Calculated properties

crystal; space group; case; method; net spin on the atom (in its Voronoi cell) [electrons]
monoclinic HfO2; P21/c; Os on Hf's site, charge +3, spin 1/2, about C1 symmetry, nucleus: Hf with 7 O at 2.03 to 2.27 Å, 3.46 Å from the atom with the most spin; DD-PBE0 on HSE06 geometries; 0.005